Computed values

compound; space group; case; method; remark; result
product complex of the gas-phase oxygen transfer WCp2 + N2O → WOCp2 + N2; -; triplet multiplicity; ωB97X-D3(BJ); -; "S − S(separated reactants) at 298 K and 1 bar -77.3 J/(mol K); Hirshfeld charge of the first reactant fragment 0.37 e; integrated spin density on the atoms of reactant 1 1.92"
In-Ga-Zn oxide (amorphous, 2:1:2 metal atomic ratio); -; "O atom (bonded to 1 In and 2 Ga; 2.73 Å from the defect) at an O vacancy (charge +2; the missing O was bonded to 2 In, 1 Ga and 1 Zn; nearest metals Zn at 2.0 Å, Ga at 2.5 Å, In at 2.6 Å, In at 2.7 Å and Ga at 2.8 Å)"; r²SCAN; "such values missed their lab check; a learned potential made the glass"; "¹⁷O quadrupolar coupling constant C_Q 5.26 MHz; EFG asymmetry parameter η 0.15"
Ti; No. 194; interstitial He atom (Heᵢ), most favorable position, He 3-fold coordinated by Ti; r²SCAN; -; "shortest helium-titanium distance 1.85 angstrom; distance from He to the nearest ideal Ti lattice site 1.69 angstrom"
In-Ga-Zn oxide (amorphous, 1:3:2 metal atomic ratio); -; "O atom (bonded to 1 Ga and 2 Zn; 3.74 Å from the defect) at an O vacancy (charge +2; the missing O was bonded to 2 Ga and 1 Zn; nearest metals Ga at 1.9 Å, Zn at 2.6 Å, Ga at 2.6 Å, Ga at 3.3 Å and Zn at 3.4 Å)"; LAK on r²SCAN geometries; "such values missed their lab check; a learned potential made the glass"; ¹⁷O quadrupolar coupling constant C_Q 4.67 MHz
clean (111) facet of bixbyite-structured In₂O₃; -; C atom (bonded to H and 2 O, and to O of the surface) of intact adsorbed HCOOH, adsorbed at an areal density of 0.56/nm²; PBEsol ΔSCF on r²SCAN+rVV10 geometries; "not checked against measurements; at best metastable, as a reacted form is lower; a bond of the surface opens"; C 1s CLS (ref. C bonded to H and 2 O in HCOOH gas) -2.33 eV
Pt-doped Σ3 (112)[11̄0] symmetric tilt grain boundary of fcc Cu; -; solute swapped for a Cu atom 2.5 Å from the plane of the boundary, one per 0.63 nm² of boundary area; r²SCAN; this method missed its lab check; E_seg relative to a substitutional site in bulk Cu (negative if bound) 0.02 eV
low quartz (SiO₂); -; Tc-for-Si substitution (Tc_Si), net magnetization 2 μB (q = +1), 1 μB (q = 0); HSE06; "the spin is unsure; such barriers missed their lab check, and real ones can be far lower"; "activation barrier for capture of an electron at charge +1, Marcus model 2.13 eV; hole capture barrier Eb (classical, CCD, initial charge state q = 0) 1.42 eV; Marcus-theory energy barrier to hole capture, initial charge 0 1.05 eV"
AlN; -; S-N pair (S_N–Nᵢ), lowest formation energy configuration for each q; r²SCAN; not checked against measurements; "Ω_rel at q = 0 19.0 Å³; strain derivative of the formation energy in charge state 0 under tensile biaxial strain in the (001) plane -421 meV/%; strain derivative of the defect formation energy for uniaxial stress along [100] (tensile strain positive), charge state 0, minimum over defect orientations -182 meV/%; strain sensitivity of the defect formation energy under [100] uniaxial tensile stress, signed maximum over orientations (q = 0) -86 meV/%"
amorphous Ga-Zn oxide (Ga:Zn = 2:1); -; "O atom (bonded to 1 Ga and 2 Zn; 3.19 Å from the defect) at interstitial H (charge -1; as H on metal; nearest metals Zn at 1.7 Å, Zn at 1.7 Å, Ga at 2.5 Å, Ga at 3.1 Å and Ga at 3.3 Å)"; LAK on r²SCAN geometries; "such values missed their lab check; a learned potential made the glass; usually not the lowest form at this charge; includes a lasting rearrangement of the glass"; ¹⁷O quadrupolar coupling constant C_Q 4.35 MHz
interstitial H near the Si₃N₄/GaN interfaces on both polar faces; -; 1.0 Å inside the amorphous Si₃N₄ from interface 1, where it meets the Ga face (0001) of GaN, charge +1 geometry bonded to 1 N, charge -1 geometry bonded to 1 Si; r²SCAN; "one site in one model; shallow levels aren't counted; the defect moves or rebonds away from this site"; "stable charge state at the VBM of GaN 1 e; equilibrium charge state with EF at the conduction band edge of GaN -1 e"
interstitial oxygen near the interface between HfO₂ and Si(001); -; 0.9 Å into the amorphous HfO2 from interface 2, the lower (001) face of Si against HfO2, bonded to 1 Hf + 1 Si at charge 0, bonded to 1 Hf + 1 Si at charge -2; HSE06; "one site in one model; its rebonding leaves an atom further out short of a bond; this method missed its lab check"; 29Si isotropic hyperfine interaction at the main spin-bearing atom, charge state -1 -312.2 MHz
a bilayer of SnSSe (S-Sn-Se from the bottom) on GaSe in AbbA BcA stacking; -; sites lettered from the bottom, anions in capitals, strained to a common lattice; optB86b-vdW; "not checked against measurements; sensitive to the choice of valence shells"; distance from the top atomic plane of the lower layer to the bottom atomic plane of the upper layer 3.032 angstrom
HfB₂; No. 191; vacancy-assisted Na migration, occupying the Hf lattice site, associated with a missing Hf atom; r²SCAN; -; "Bader charge of Na in the lowest-energy configuration 0.79 e; m_Na, lowest-energy state 0 μB; defect-induced volume change upon relaxation, lowest-energy state -1.6 Å³; d_min(Na-B) in the lowest-energy configuration 2.51 angstrom; d_min(Na-Hf) in the lowest-energy configuration 3.12 angstrom"
*RuOF₄ → *RuOF₃ + *F on Ru(0001) predosed with hydrogen to 11.8 atoms nm⁻²; -; slab cell with a surface area of 1.02 nm²; r²SCAN+rVV10//rev-vdW-DF2; the same calculation in rev-vdW-DF2 missed its lab check on clean surfaces' barriers; "Ea from the adsorbed reactant 0.05 eV; ETS relative to the gas-phase reactant -3.61 eV; transition-state destabilization relative to the clean surface, both energies referenced to the gas (positive = less stable) 1.48 eV"
GaN; -; Os-for-Ga substitution (Os_Ga), charge +3, spin 1, about C3v symmetry, nucleus: Ga with 4 N at 1.93 to 2.00 Å, 5.18 Å from the atom with the most spin; HSE06; the isotropic part lacks core polarization; "A_iso(⁶⁹Ga) -1.74 MHz; b(⁶⁹Ga) (axial hf term, A∥ = a + 2b) -0.03 MHz"
short-circuited NiAl/KNbO₃/NiAl (001) heterostructure with Ni-terminated NiAl and with KNbO₃ in the tetragonal P4mm phase; -; 16 cation planes thick, ending in NbO2 below and KO above, CsCl-type NiAl strained to fit the film, abrupt single-domain model, polarized toward the top interface, reached by spontaneous reversal from the opposite polarity; HSE06 band edges on the r²SCAN+rVV10 line-up; "this method missed its lab check; sensitive to the k-mesh; carriers spilled into the film in r2SCAN+rVV10, so barriers and fields reflect a pinned band edge, not the interface"; "electron Schottky barrier height with polarization pointing away from the interface 0.24 eV; EC − EF at the interface that the polarisation points towards 0.08 eV; p-type SBH (polarization away from the interface) 2.67 eV; hole injection barrier at the electrode to which the polarization points 2.83 eV"
baddeleyite (ZrO₂); -; F-vacancy pair (F_O–V_O), lowest-energy state along the hop path; DD-r²SCAN; "a rival form or path lies close; not checked against measurements"; "lowest principal value of the elastic dipole tensor for q = +1, EF = E_VBM (positive = expansive) -4.0 eV; intermediate principal value of the force dipole tensor (elastic dipole, positive for dilation of the crystal) in the +1 charge state, EF at the valence band top -1.0 eV; maximum eigenvalue of the elastic dipole tensor Pij for q = +1 and EF = E_VBM (positive = expansive) 1.6 eV"
the reaction Cu(P(CH3)3)(Cp)* → Cu(P(CH3)3)* + (Cp)* on Al-terminated θ-CuAl2(001) precovered with 16.4 H per nm²; -; 1.83 nm² cell; rev-vdW-DF2; "this method missed its lab check on clean surfaces' barriers; the saddle has no imaginary mode on a rigid slab; the surface itself rearranges; may include a further rebuilding of the surface; any barrier to entering the layer is left out"; ETS relative to the gas-phase reactant -0.61 eV
monoclinic HfO₂; -; Nb-Sr pair (Nb_Hf–Sr_Hf), charge 0, spin 1/2, about C1 symmetry, nucleus: O with 1 O at 2.08 Å and 4 Hf at 2.19 to 2.46 Å, 2.08 Å from the atom with the most spin; HSE06; this charge is never the stable one; "¹⁷O principal hyperfine coupling constant (smallest in magnitude) -10.4 MHz; ¹⁷O HFC principal value Aii (second largest in magnitude) -11.5 MHz; ¹⁷O principal hyperfine coupling constant (largest in magnitude) -220 MHz; A_iso^core(¹⁷O) 59.6 MHz"
interstitial O near the a-HfO₂/a-InGaZn₄O₇ interface; -; 0.5 Å into the amorphous InGaZn4O7 from interface 1, bonded to 1 Ga + 1 In + 2 Zn at charge 0, bonded to 1 Ga + 1 In + 2 Zn at charge -2; HSE06; "one site in one model; shallow levels aren't counted; includes a wider rearrangement of the stack; the defect moves or rebonds away from this site"; "energetically favored charge state with the Fermi level at the top of the valence band of amorphous InGaZn₄O₇ 0.00 e; stable charge state at the CBM of amorphous InGaZn₄O₇ -2 e"
substitutional Co on the B site (Co_B) in freestanding monolayer h-BN; -; -; rev-vdW-DF2; -; thermodynamically stable charge state with the Fermi level at mid-gap 0.00 e
Zr₂Al₂O₇ in non-crystalline form; -; one H2 molecule, at one cell's bottleneck, in a ring of 3 Al, 1 Zr and 4 O atoms, centred 1.64 Å from the nearest atom of the undisturbed glass, closest contact H to O 1.76 Å, at the transition state; r²SCAN+rVV10; "a learned potential made the glass; for the intact gas, which may also react with the glass; a lower path may be missing"; "harmonic wavenumber ν̃ of the highest-frequency guest mode in a rigid glass matrix 4000 1/cm; ω_harm of the guest (2nd highest mode, fixed host) 1400 1/cm; harmonic wavenumber ν̃ of the 3rd highest guest mode in a rigid glass matrix 1130 1/cm; 4th highest harmonic frequency of the guest (host atoms fixed) 750 1/cm; 5th highest harmonic frequency of the guest (host atoms fixed) 650 1/cm"
amorphous In-Ga oxide (In:Ga = 3:1); -; "In atom (with a share of the trapped electrons; neighbours O at 2.10, 2.16, 2.17, 2.23 and 2.36 Å; nearest metal In at 3.21 Å; 2.29 Å from the defect) at an O vacancy (charge 0; the missing O was bonded to 4 In; nearest metals In at 1.7 Å, In at 2.3 Å, In at 2.6 Å, In at 2.7 Å and Ga at 2.9 Å)"; r²SCAN; "not checked against measurements; a learned potential made the glass; it may ionize in a larger cell; with the core hole its sign may differ"; "initial-state In 1s binding energy relative to the average for indium in the defect-free film 0.25 eV; initial-state indium 1s core-electron binding energy minus that of the same atom without the defect 0.28 eV"
monolayer F-terminated Si(111) (one F per top Si atom) after uptake of a further 6.9 F atoms per nm²; -; reaction F(g) → F(surface), 1.15 nm² slab cell; rev-vdW-DF2//r²SCAN+rVV10; "r2SCAN+rVV10 missed its lab check on metals; a rebuilt layer, which a real surface needn't reach"; mean energy change of the reaction on going from zero to this coverage -4.91 eV
bare CoSi2(111), ending in a Si-Co-Si trilayer; -; "surface Co atom (bonded to 7 Si, and to Si of the adsorbate; 0.4 Å below the adsorbate-free surface's top heavy atom) beside reacted SiBr4 (split into Br2Si (on Co and Si) and 2 × Br (on Co and Si)), coverage 0.91 per nm²"; r²SCAN ΔSCF on r²SCAN+rVV10 geometries; "its lab check passed, but had no case like this; its calibration, in a metal, may not carry over; other products may be lower"; BE(Co 2p3/2) relative to the Fermi edge with single-line experimental calibration 778.63 eV
short-circuited Ir/o-Hf₀.₅Zr₀.₅O₂/Ir heterostructure (polar Pca2_1 phase, all layers (111)-oriented); -; 6 cation planes thick, ordered alloy, fcc Ir strained to fit the film, abrupt single-domain model, polarization counted from cubic fluorite, with 1/2 O removed for each outermost cation at its top interface, polarized toward the top interface; PBEsol on r²SCAN+rVV10 geometries; not checked against measurements; change in electron barrier height at the top interface relative to the stoichiometric interface -0.28 eV
Ti₅Si₃; No. 193; Mn₅Si₃-type, (011̄0)[0001] shear, other stress components relaxed; r²SCAN; this method missed its lab check; "ideal shear strength (ISS) taken as the first peak in true stress 18.0 GPa; ideal-strength-to-shear-modulus ratio 0.176"
single carbon atom on the (100) face of tantalum; -; -; PBEsol; not checked against measurements; adsorption energy relative to the free atom (negative = bound) -10.042 eV
In-Ga-Zn oxide (amorphous, 3:2:1 metal atomic ratio); -; "O atom (neighbours Ga at 1.82 Å (which has 4 O), In at 2.13 Å (6 O), In at 2.19 Å (6 O); 3.36 Å from the defect) at an O vacancy (charge +2; the missing O was bonded to 1 In and 2 Ga; nearest metals In at 2.3 Å, Ga at 2.3 Å, Ga at 2.4 Å, In at 2.9 Å and In at 3.4 Å), spectral broadening 1 eV, measured ZnO peak used as the energy calibration standard"; r²SCAN with half a core hole; "such values missed their lab check; a learned potential made the glass; includes a lasting rearrangement of the glass"; "O K-edge absorption threshold (taken at a cross-section of 0.25 Mb) 531.81 eV; centroid energy of the O K-edge absorption spectrum between 528 and 548 eV 538.44 eV; energy of the 1st of 5 peaks in the oxygen K-edge X-ray absorption spectrum 534.4 eV; E_peak (O K-edge XAS, 2nd of 5 peaks) 536.4 eV; O K-edge XANES peak position (peak 3 of 5) 538.3 eV; photon energy of the 4th of 5 absorption maxima at the oxygen K edge 541.6 eV"
interstitial oxygen near the 4H-SiC(11̄00)/SiO₂ interface; -; site in a-SiO₂ at 0.1 Å from interface no. 2, coordinated by 3 Si in the +2 state and by 2 Si in the -2 state; HISS; "one site in one model; its rebonding leaves an atom further out short of a bond; its depth differs with its charge; the same calculation in HSE06 missed its lab check"; defect level (0/-2) above EV of 4H-SiC 3.51 eV
shorted capacitor of wurtzite Al0.67Sc0.33N (0001) on Mo(110) and under Ti-ended TiN(111); -; 8 cation planes thick, ordered alloy with zigzag chains of the rarer cation, bcc Mo and rock-salt TiN strained to fit the film, abrupt single-domain model, at the bottom electrode; r²SCAN+rVV10; "this method missed its lab check; the top electrode is strained by up to 5.6%; includes any change in the interface's bonding"; "n-type Schottky barrier for P away from the electrode relative to P toward it -0.33 eV; effective screening length λ_eff -0.013 angstrom"
monolayer GaSe-type AlTe on a polar monolayer of α-In2Se3-type In2S3; -; 1×1 on 1×1 cells, the polar layer strained to fit, the polar layer's dipole towards GaSe-type AlTe, which lies on its fourfold side; r²SCAN+rVV10; not checked against measurements; "valence band offset (GaSe-type AlTe's edge minus the polar layer's) 0.203 eV; valence band edge of GaSe-type AlTe relative to the vacuum below the polar layer -7.144 eV"